First-principles data

[HSE06 hybrid DFT] beta-Si3N4 (P63/m), B on Si's site next to a vacancy of N, charge +1, spin 1/2, on the N site with 3 Si at a mean 1.73 Å, about Cs symmetry, nucleus: N with 3 Si at 1.69 to 1.75 Å, 1.69 Å from the atom with the most spin (remark: this charge is never the stable one): a_iso(¹⁴N) = 21.8 MHz, ¹⁴N anisotropic hyperfine constant b (A∥ = a + 2b) = 4.15 MHz, C_Q(¹⁴N) = -2.08 MHz, asymmetry of the EFG tensor = 0.10, N↑ − N↓ in the atom's Voronoi cell = 0.080 electrons, local s-channel spin population (PAW-sphere projection) = 0.008 electrons
[LAK on r2SCAN geometries] amorphous oxide with a metal composition of In:Ga:Zn = 1:3:2, Ga atom (neighbours O at 1.83, 1.85 and 1.86 Å; nearest metal Ga at 3.02 Å; 1.81 Å from the defect) at an O vacancy (charge +1; the missing O was bonded to 2 Ga and 1 Zn; nearest metals Ga at 1.8 Å, Ga at 1.9 Å, Zn at 2.7 Å, Ga at 3.5 Å and Zn at 3.6 Å) (remark: not checked against measurements; a learned potential made the glass; the isotropic part lacks core polarization; this form is never the stable one in HSE06): A_iso(⁶⁹Ga) = 798 MHz, smallest-magnitude principal component of the ⁶⁹Ga HFC tensor = 743 MHz, ⁶⁹Ga hyperfine principal value (intermediate in magnitude) = 745 MHz, principal value of A(⁶⁹Ga) with the largest magnitude = 908 MHz
[r2SCAN+rVV10 with PBEsol's Born charges and ε∞] rock-salt polymorph of MgO, stress-free, space group Fm-3m, pseudocubic axes a ≤ b ≤ c, single domain at 0 K and fixed strain (remark: not checked against measurements; r2SCAN+rVV10 misses the rise in permittivity seen in real (Be,Mg)O films): differential permittivity along c averaged over fields from −1 to +1 MV/cm = 9.47, P_ind along c (E = 1 MV/cm) = 0.75 μC/cm2, W_st (1 MV/cm, E ∥ c) = 0.38 J/cm³
[r2SCAN meta-GGA] β-phase Ga₂O₃ (C2/m) doped on Ga sites to Al/(Al + Ga) = 2.5 at.% (9.5×10²⁰ Al atoms/cm³), neutral dopant in a periodic supercell, site coordinated by 6 O, undoped r2SCAN lattice parameters, C_s site symmetry, without SOC (remark: not checked against measurements; another form is close in energy, and other methods may prefer it): scattering potential of the dopant for conduction electrons (product of cell volume and r.m.s. matrix element, wave vector change 0.67 Å⁻¹, 1.19 eV from the band edge) = 25 eV Å³